Relaxed structures from a DFT study of an O vacancy near the interface of HfO2/SiO2 on Si0.75Ge0.25(001) strained to Si

They can include metastable forms and reference structures, such as a clean host or a free molecule. Learned potentials proposed many of the starting structures, and made any amorphous part.

A periodic cell (Ge44H8Hf66O259Si200, charge +2), relaxed in HSE06:
577
Lattice="10.8885 10.8885 0 -10.8885 10.8885 0 1.0626 -0.3853 38.1647" pbc="T T T"
O -8.035 13.635 0.097
O 2.859 13.637 0.104
O -2.554 8.118 0.156
Si -1.399 9.259 0.214
Si -6.836 14.735 0.232
Si 4.054 14.741 0.237
O -2.557 19.008 0.159
Si -1.401 20.148 0.218
Si 1.606 1.732 0.33
Si 2.01 7.05 0.303
Si -6.804 9.38 0.283
Si 4.083 9.376 0.286
Si 1.609 12.625 0.339
Si 2.012 17.943 0.295
Si -3.666 6.97 0.413
Si -3.668 17.86 0.418
Si -1.737 3.556 0.5
Si -3.382 12.676 0.497
Si 7.508 12.681 0.505
Si -1.741 14.443 0.497
Si 0.262 8.133 1.512
Ge -8.048 10.934 1.547
Ge 2.842 10.934 1.549
Si 0.263 19.02 1.508
Si 3.075 5.49 1.647
Ge -5.285 8.174 1.636
Ge 5.602 8.175 1.641
Si -2.367 10.927 1.642
Si 8.521 10.928 1.647
Si -5.201 13.655 1.618
Si 5.688 13.659 1.624
Si 3.074 16.385 1.644
Ge -2.567 5.376 1.745
Ge -2.568 16.263 1.744
Ge 0.079 2.745 1.769
Ge 0.076 13.638 1.77
Si -6.578 12.249 2.935
Si 4.311 12.25 2.937
Ge 1.566 4.197 3.005
Si -1.057 6.775 2.96
Si -9.355 9.516 2.972
Si 1.534 9.517 2.975
Ge -3.859 9.604 2.975
Ge 7.029 9.604 2.98
Ge 1.563 15.095 3
Si -1.057 17.663 2.956
Si -3.961 4.086 3.142
Si -6.541 6.796 3.107
Si 4.348 6.792 3.109
Si -3.963 14.972 3.137
Si -1.107 1.281 3.176
Si -1.11 12.171 3.174
Ge -2.467 8.146 4.343
Ge 2.947 13.615 4.349
Ge -2.464 19.033 4.343
Si -2.527 2.706 4.424
Si 0.212 5.496 4.441
Si -7.961 8.195 4.365
Si 2.927 8.192 4.367
Si -5.263 10.923 4.375
Si 5.626 10.924 4.378
Ge -7.937 13.607 4.359
Si -2.529 13.595 4.421
Si 0.211 16.389 4.439
Si -5.227 5.468 4.515
Si -10.613 10.832 4.471
Si 0.274 10.837 4.47
Si -5.223 16.353 4.515
Si 1.584 6.845 5.747
Si 6.993 12.249 5.747
Si -3.899 12.25 5.744
Si 1.582 17.739 5.743
Si -1.142 4.085 5.778
Si 4.278 4.095 5.78
Si -3.833 6.823 5.819
Si -6.588 9.541 5.761
Si -1.13 9.51 5.765
Si 4.301 9.539 5.763
Si -9.28 12.235 5.805
Si 1.604 12.25 5.796
Si -1.143 14.976 5.773
Si 4.271 14.986 5.775
Si -3.826 17.707 5.818
Si -1.129 20.395 5.768
Si 0.228 2.717 7.148
Ge -2.517 10.885 7.122
Ge 8.375 10.882 7.127
Ge -5.255 13.599 7.143
Si 0.226 13.618 7.149
Ge 5.629 13.604 7.134
Ge 2.92 16.367 7.148
Si -2.469 5.464 7.167
Ge 2.925 5.473 7.153
Ge 0.2 8.142 7.162
Si -5.218 8.191 7.157
Si 5.68 8.187 7.155
Si -7.901 10.91 7.174
Si 2.983 10.926 7.157
Si -2.461 16.351 7.171
Ge 0.203 19.03 7.167
Si -1.128 1.355 8.511
Ge -3.88 4.114 8.537
Si 1.565 4.086 8.528
Si -6.556 6.813 8.53
Si 4.346 6.809 8.528
Si -3.868 9.536 8.544
Ge 1.59 9.562 8.531
Si -1.135 12.254 8.505
Ge -3.867 14.997 8.54
Si 1.554 14.996 8.532
Si -1.147 6.792 8.584
Ge -9.293 9.541 8.553
Si 7.029 9.525 8.55
Si -6.577 12.254 8.582
Si 4.312 12.254 8.571
Si -1.14 17.678 8.591
Si 0.18 -0.004 9.898
Ge -2.508 2.691 9.932
Si 2.963 2.786 9.898
Si 0.228 5.426 9.916
Si -5.25 5.471 9.935
Si 5.649 5.457 9.936
Si -2.517 8.183 9.918
Ge 2.995 8.172 9.938
Si 8.388 8.178 9.929
Si -5.178 10.912 9.927
Si 0.164 10.891 9.888
Si 5.712 10.912 9.918
Si 2.967 13.69 9.873
Ge -7.91 8.131 9.979
Ge -2.498 13.578 9.951
Si 0.228 16.328 9.951
Si 1.567 1.394 11.13
Si 1.569 12.295 11.09
Si -1.16 4.106 11.26
Si -3.891 6.835 11.259
Si 1.598 6.772 11.277
Si 7.014 6.813 11.256
Si -1.176 9.541 11.318
Si 9.743 9.529 11.325
Si -6.512 9.564 11.268
Si 4.402 9.559 11.278
Si -1.164 15.005 11.289
Si 4.313 15.004 11.343
Si 4.328 4.105 11.351
Si -3.868 12.232 11.393
Si 7.029 12.218 11.377
Si 1.583 17.635 11.376
Ge 0.183 2.661 12.543
Ge -7.921 10.989 12.507
Ge 2.976 11.03 12.469
Ge 0.225 13.556 12.537
Ge -2.533 5.481 12.649
Si 0.228 8.14 12.595
Si 2.995 5.531 12.695
Ge -5.21 8.187 12.712
Ge 5.733 8.181 12.716
Si 5.69 13.641 12.714
Ge -2.544 16.356 12.694
Si 0.23 19.049 12.683
Si -2.522 10.857 12.783
Si 8.407 10.867 12.753
Si -5.214 13.614 12.766
Si 2.985 16.336 12.785
Si 1.672 9.544 13.761
Ge 1.578 4.078 13.88
Si -9.234 9.586 13.873
Si -1.106 6.846 14.031
Si 4.36 12.222 14.033
Si -1.119 12.266 14.037
Ge 1.601 14.818 14.044
Si -6.598 12.224 14.074
Si 9.785 12.212 14.069
Si 7.012 14.996 14.107
Si -1.107 17.698 14.073
Si -6.643 6.925 14.175
Si 4.28 6.91 14.159
Si -3.902 14.992 14.163
Ge 7.167 9.479 14.263
Ge -3.884 9.552 14.299
Si 2.638 2.502 15.234
Si 0.024 5.202 15.219
Si 3.424 8.888 15.182
Si 0.448 10.924 15.153
Si 0.557 0.171 15.294
Si -2.19 2.972 15.314
Si 5.241 10.442 15.25
Si 0.036 16.066 15.271
Si -5.004 5.769 15.372
Si -7.631 8.772 15.361
Si -5.839 10.427 15.4
Si 2.741 13.196 15.394
Si -2.198 13.867 15.358
Si 5.861 5.769 15.459
Si -2.648 7.858 15.495
Si 8.3 7.804 15.625
O 1.572 1.373 15.734
O -1.093 4.115 15.791
O -3.754 6.724 15.85
O -1.094 14.99 15.835
O 7.086 6.755 15.89
O 1.847 11.759 15.969
H 0.746 5.827 16.351
H 0.775 16.72 16.369
O 3.034 3.316 16.58
O 2.781 9.193 16.724
O 0.282 10.169 16.655
H 5.376 10.824 16.687
O -2.722 13.066 16.68
O 8.108 13.132 16.655
O 0.305 21.129 16.693
H -5.552 10.84 16.803
O 3.052 13.89 16.813
O 5.186 16.315 16.798
O 2.481 19.547 16.832
O 5.112 5.438 16.866
O -2.059 8.099 17.105
O -1.98 18.991 17.118
Si 1.824 10.408 17.158
Si 1.276 20.26 17.682
O -4.437 14.452 18.008
Si 2.577 3.4 18.123
O 6.405 14.452 18.093
O 1.042 4.011 18.234
O -0.895 5.93 18.186
Si -3.061 13.616 18.171
Si 7.795 13.62 18.163
O 1.028 14.95 18.198
Si 5.331 15.65 18.248
O -0.899 16.832 18.181
Si 5.303 4.67 18.269
Si 2.574 14.433 18.272
Si -1.666 7.272 18.375
Si -1.113 18.425 18.377
O 0.331 19.15 18.38
O -1.716 3.506 18.627
O -1.696 14.379 18.643
O 2.131 10.807 18.651
O 3.785 15.421 18.701
O 2.637 1.934 18.756
O 3.807 4.247 18.774
Si -0.405 4.443 18.841
O -8.944 10.294 18.827
Si -0.435 15.415 18.821
O 7.42 12.409 19.128
O -3.495 12.428 19.152
O 2.722 13.234 19.312
O 5.943 5.573 19.445
O -4.859 5.667 19.399
Si -8.86 11.664 19.687
O -2.012 7.8 19.808
O -1.892 18.68 19.797
Si 2.091 11.891 19.896
O 0.523 1.286 20.048
O 6.622 10.106 20.148
O 0.517 12.163 20.136
O -4.275 10.093 20.157
O -0.214 4.758 20.384
Si -3.418 11.46 20.435
Si 7.487 11.465 20.434
O -0.192 15.609 20.387
O -1.819 11.176 20.595
O 9.084 11.183 20.604
Si -4.515 5.263 20.95
O -7.996 11.487 21.028
Si -4.528 16.1 20.972
Si -0.539 1.056 21.22
O -3.088 4.576 21.22
O 2.868 11.422 21.198
Si -0.581 11.933 21.275
O -3.089 15.45 21.262
Si -1.726 18.903 21.399
Si -1.732 8.055 21.451
Hf 5.966 8.836 21.485
Hf -4.955 8.851 21.522
O 5.222 15.159 21.536
O -4.487 6.739 21.637
O -5.638 15.073 21.592
O 6.34 6.687 21.661
O -0.487 8.945 21.657
O 3.221 5.781 21.83
O -3.863 12.098 21.836
O 7.028 12.119 21.821
O 3.15 16.673 21.822
O -0.581 19.88 21.785
O -6.799 8.231 21.885
Hf -1.217 4.483 22.025
Hf -1.197 15.37 22.015
O -0.892 2.449 22.051
O 4.13 8.254 22.079
O -0.913 13.322 22.102
O -1.615 6.619 22.219
O 7.815 8.579 22.215
O -1.599 17.486 22.231
O 2.833 3.163 22.325
O 1.548 7.739 22.311
O -3.043 8.652 22.252
O 1.503 18.645 22.297
Si 3.862 4.39 22.357
O 2.865 14.048 22.397
Si 3.849 15.315 22.356
O 0.114 0.314 22.501
Si 2.967 18.13 22.488
Si 2.997 7.202 22.551
O 0.009 11.152 22.56
O -5.576 10.311 22.784
O 5.35 10.305 22.76
Hf -7.768 11.947 22.936
Hf 3.171 11.962 23.12
O 0.363 4.832 23.307
Hf 0.684 9.256 23.298
O 0.369 15.706 23.328
Hf 0.656 20.158 23.296
Hf -3.339 6.703 23.508
O -8.326 9.987 23.452
Hf -3.339 17.529 23.491
O 2.554 9.966 23.552
Hf -4.343 11.752 23.74
Hf 6.524 11.772 23.729
O -6.032 12.847 23.775
O 4.917 12.915 23.803
O 1.559 1.835 23.879
O -4.447 5.086 23.931
O 1.53 12.727 23.895
O 3.812 4.616 24.008
O 3.803 15.595 23.996
O -4.446 15.907 23.991
Hf -0.484 1.568 24.126
O -2.061 4.895 24.087
O -2.06 15.757 24.108
O 3.324 7.205 24.216
O 5.855 7.612 24.214
O -5.051 7.684 24.16
Hf -0.492 12.445 24.177
O -2.521 12.879 24.199
O 8.364 12.907 24.16
O 3.316 18.196 24.171
Hf 1.82 3.843 24.339
Hf 4.435 9.185 24.299
Hf -6.51 9.268 24.361
Hf 1.841 14.737 24.359
O 0.547 7.833 24.808
O 0.531 18.735 24.815
Hf -0.489 6.043 24.913
O -0.266 10.616 24.936
O 10.608 10.637 24.896
Hf -0.497 16.923 24.907
O -2.173 7.465 24.96
O -2.192 18.318 24.951
O -4.695 10.171 25.096
O 6.196 10.151 25.055
Hf 7.457 14.528 25.128
Hf 5.007 16.869 25.122
Hf 5.013 5.92 25.162
Hf -3.425 14.509 25.194
O -7.204 11.215 25.264
O 3.704 11.317 25.277
O 0.09 3.092 25.414
O 0.103 13.989 25.453
O 1.352 5.492 25.622
O 1.358 16.404 25.624
O -4.349 12.579 25.724
O 6.557 12.571 25.759
Hf -6.382 13.089 25.902
O 5.578 14.976 25.997
O 2.683 3.024 26.052
O 2.713 13.911 26.057
O -5.337 14.906 26.099
Hf 2.107 18.246 26.143
Hf 2.129 7.316 26.178
O -7.21 8.788 26.241
O 3.682 8.771 26.179
Hf 4.584 13.148 26.171
O -4.212 6.27 26.457
O 6.672 6.263 26.495
O 3.727 6.031 26.68
O 8.59 9.737 26.677
O -2.316 9.778 26.726
O 3.715 16.948 26.653
O -1.122 5.998 26.779
O -1.118 16.895 26.786
Hf 6.782 10.614 26.926
O 1.431 0.792 27.024
O -2.923 3.739 27.026
Hf -2.619 7.576 26.966
Hf 8.273 7.58 26.959
O 1.241 9.106 27.042
Hf -0.391 10.431 26.978
Hf 10.48 10.448 26.952
Hf -4.112 10.622 26.979
O 1.444 11.665 27.047
O 1.231 20.027 27.038
Hf 2.995 10.448 27.07
Hf -7.914 10.486 27.126
O -2.92 14.65 27.082
O -0.978 1.479 27.185
O -0.973 12.356 27.204
Hf 0.907 2.728 27.329
Hf 0.932 13.6 27.332
O -6.222 11.786 27.534
O 4.761 11.547 27.566
O -4.4 8.76 27.727
O 6.491 8.792 27.752
Hf 6.464 15.728 27.978
Hf -4.401 15.812 28.068
O 1.915 6.894 28.235
O -0.962 7.921 28.218
O 5.013 14.127 28.219
O 1.871 17.823 28.218
O -0.968 18.816 28.226
O -0.535 3.916 28.368
O 7.317 11.933 28.38
O -3.638 12.028 28.364
O -0.5 14.807 28.376
O 2.23 3.772 28.49
Hf 8.84 13.381 28.537
O 2.288 14.662 28.478
Hf -2.025 13.394 28.55
O -5.996 14.548 28.62
Hf 3.241 16.434 28.63
Hf 3.342 5.467 28.666
O -2.926 6.133 28.676
O -2.897 17.057 28.719
Hf -0.986 5.848 28.934
Hf -0.965 16.744 28.934
O -5.728 6.251 28.982
O 5.191 6.374 29.019
O 2.759 9.686 29.031
O 10.573 10.348 29.03
Hf 0.806 8.494 29.149
O -8.193 9.723 29.068
O -0.286 10.322 29.052
Hf 0.756 19.423 29.16
Hf 5.639 12.591 29.413
Hf -5.3 12.795 29.364
O 0.905 1.864 29.521
Hf -5.133 8.229 29.549
O 0.915 12.76 29.525
Hf 5.752 8.302 29.582
O 7.247 14.333 29.554
O -3.606 14.354 29.577
O -5.493 10.376 29.748
O 5.41 10.45 29.909
O -7.145 12.366 30.072
O 3.717 12.355 30.051
O 0.153 6.923 30.283
O 0.169 17.808 30.283
Hf 2.348 2.943 30.373
O -1.626 12.762 30.433
O 9.245 12.777 30.428
Hf 2.363 13.833 30.373
O 2.89 5.08 30.548
O -3.535 8.15 30.549
O 2.924 15.96 30.528
O 7.36 8.173 30.566
Hf -7.25 10.328 30.674
Hf 3.56 10.326 30.701
Hf -0.007 11.373 30.754
Hf 10.868 11.379 30.758
O -1.374 4.65 30.915
O -1.365 15.534 30.919
O -6.5 8.409 31.028
O 4.37 8.441 31.06
O 0.913 9.344 31.051
O 0.81 20.243 31.064
O -5.048 13.384 31.406
O 5.823 13.384 31.402
Hf -2.975 14.123 31.573
Hf 7.899 14.126 31.554
O 1.934 0.833 31.754
O 1.042 3.673 31.811
O 1.941 11.721 31.772
O 1.053 14.571 31.805
Si -0.326 4.48 32.125
Si -3.19 8.386 32.109
Si 7.697 8.39 32.127
Si -0.318 15.368 32.127
O 3.487 3.36 32.238
O -3.83 4.921 32.244
O 3.486 14.247 32.24
Hf 0.265 7.848 32.312
O -3.824 15.805 32.258
Hf 0.248 18.733 32.324
O 2.38 7.19 32.438
O -1.727 7.839 32.368
O -1.025 10.968 32.434
O 2.382 18.082 32.42
O -1.737 18.708 32.39
O -3.439 9.938 32.457
O 7.462 9.94 32.482
O 9.86 11.013 32.452
Hf 2.495 5.165 32.628
Hf 2.502 16.058 32.62
Si -6.072 13.47 32.678
Si 4.816 13.471 32.686
O 0.335 5.792 32.779
O -7.669 9.82 32.827
O -3.092 12.576 32.788
O 7.775 12.588 32.785
O 0.34 16.677 32.786
O -4.397 7.581 32.937
O 6.485 7.582 32.945
O 3.201 9.822 32.869
O -6.637 11.982 33.028
O 4.72 5.932 33.115
Hf -6.844 7.927 33.126
Hf 4.043 7.929 33.139
Si -2.496 11.116 33.08
Si 8.387 11.137 33.091
Si -8.147 11.342 33.134
O 4.248 11.989 33.057
O 4.722 16.823 33.11
O -1.131 3.564 33.229
Si 2.74 11.347 33.164
O -1.122 14.447 33.229
Si -4.519 5.927 33.264
Si 6.366 5.927 33.27
O -5.465 14.178 34.013
O 5.42 14.189 34.017
O 0.294 8.696 34.103
O 0.291 19.589 34.108
O 1.928 0.752 34.458
O 1.914 11.656 34.475
O 2.427 5.178 34.587
O 2.434 16.073 34.576
O -3.704 5.823 34.671
O -2.646 10.927 34.7
O 8.238 10.946 34.71
O -3.712 16.716 34.679
Si -0.91 3.406 34.888
Si -0.912 14.294 34.891
O 3.409 7.586 34.99
O 3.407 18.481 34.976
O 0.615 2.848 35.226
O 0.615 13.753 35.237
O -1.257 4.883 35.43
O -1.629 7.44 35.414
O -2.095 13.354 35.419
O 8.789 13.368 35.428
O -1.27 15.768 35.431
O -1.629 18.327 35.42
O 3.482 2.507 35.49
Si -0.135 8.114 35.535
O 3.478 13.411 35.5
Si -5.783 13.654 35.539
Si 5.102 13.668 35.545
Si -0.136 19.003 35.539
Si 1.953 1.924 35.588
Si -2.399 6.034 35.627
Si 2.433 6.425 35.61
Si 1.95 12.829 35.602
Si -2.406 16.924 35.632
Si 2.435 17.318 35.602
Si -3.089 12.099 35.717
Si 7.794 12.115 35.728
O -4.698 12.431 35.669
O 6.186 12.445 35.679
O 0.93 6.957 35.894
O 0.932 17.845 35.889
O -0.074 9.186 36.785
O -5.449 14.646 36.792
O 5.437 14.659 36.798
O -0.073 20.073 36.789
O 1.869 1.231 37.049
O 2.84 5.852 37.079
O -3.01 5.962 37.128
O 1.868 12.131 37.06
O 2.847 16.747 37.069
O -3.014 16.853 37.133
H -5.091 9.569 37.242
H 5.795 9.562 37.243
O -2.772 11.642 37.223
O 8.112 11.651 37.231
H -0.183 3.612 37.347
H -0.186 14.503 37.347
O -6.853 7.898 37.979
O 4.034 7.891 37.987
